DFT results

LDA predicts that N5 Nb2 Ru2 Ti1 (space group P3m1) (remark: doubtful: it includes the strain energy of another functional's geometry) has a formation energy per atom of -0.7 eV per atom.

AK13 gives As2 F2 O6 Zr1 (space group P-3m1) (remark: doubtful) an electron effective mass m* of 0.96 m₀.